Simulation summary

When Ca_{Cu} (q = 0) (4-fold site) in Ca2Cu3ZnGe4 (space group P-4m2, #115) (pure-element reservoirs, 30-atom supercell) is calculated with DFT (LDA) (remark: doubtful: it includes the strain energy of another functional's geometry), the formation energy is 0.13 eV.